First-principles data

Formula & System & Theory & Remark & Shortest bond length Hf-O [Å] & Longest bond length Hf-O [Å] & Bond length Hf-O (to the adsorbate) [Å] \\
\hline
amorphous HfO2 with 6.7 OH groups/nm² & surface Hf atom (bonded to 6 O, and to O of the adsorbate; 3.3 Å below the adsorbate-free surface's top heavy atom) beside intact adsorbed Co(CO)3(NO), θ = 0.84 nm⁻² & r2SCAN+rVV10 & one small patch, and a learned potential made the glass & 1.96 & 2.25 & 2.73 \\